First-principles data

PBEsol on rescaled r²SCAN geometries run on Ru [P6_3/mmc], (0001) cleavage through a layer of substitutional Cu on Ru sites, Cu coverage 3.95 atoms nm⁻² or 1 per 4 primitive 1×1 cells, no net cell charge, cleavage through a 2.13 Å interlayer gap (remark: the same calculation in r2SCAN missed its lab check) finished: change in the relaxed work of separation per Cu atom (its segregation energy from the crystal to the new surface, negative if it embrittles) = -1.03 eV, relative change in the relaxed work of separation (from the pure crystal's) = -10.8 %